[r2SCAN meta-GGA] (011) tetragonal Mn₂RhSn surface [I4̄m2, No. 119]: E_surf = 1.39 J/m²